ωB97M-V//r2SCAN+rVV10 run on hydroxylated (-111) surface of monoclinic HfO2, bearing 2.3 terminal and 2.3 bridging OH groups per square nanometre, reaction O-H* + SiH3(NSi2H6) → O-SiH3* + disilazane (first ligand exchange), 1.31 nm² simulation cell (remark: not checked against measurements; a more strongly bound state lies off this path) finished: adsorption energy before reaction (negative if bound) = -1.02 eV
harmonic transition-state theory on r2SCAN+rVV10//rev-vdW-DF2 run on reaction Al(Me-amd)(CH3)* → Al(Me-amd)* + CH3* on Co(0001), Me-amd: N,N'-dimethylacetamidinate (remark: the same calculation in rev-vdW-DF2 missed its lab check on barriers) finished: log10 of the forward rate constant in s⁻¹ (200 °C) = -8.4, log10 of the forward rate constant in s⁻¹ (300 °C) = -5.2, log10 of the forward rate constant in s⁻¹ (400 °C) = -3.0, log10 of the backward rate constant in s⁻¹ (300 °C, per site at unit coverages) = -6.8
optB88-vdW//rev-vdW-DF2 run on Ir(cyclo[CH2CH2CHCHCH2CHCHCH]) adsorbed on Al/Ir-terminated IrAl(110) (remark: the same calculation in rev-vdW-DF2 missed its lab check) finished: formation energy (against Ir(s), CH4(g) and H2(g)) = 7.41 eV
harmonic transition-state theory on r2SCAN+rVV10//rev-vdW-DF2 run on SiCl2I* -> SiClI* + Cl* on IrSi(011) with Si termination, in the b < a < c setting (remark: the same calculation in rev-vdW-DF2 missed its lab check on barriers) finished: log10 of the forward rate constant in s⁻¹ (200 °C) = 11.9, log10 of the forward rate constant in s⁻¹ (300 °C) = 12.1, log10 of the forward rate constant in s⁻¹ (400 °C) = 12.1, log10 of the backward rate constant in s⁻¹ (300 °C, per site at unit coverages) = 4.4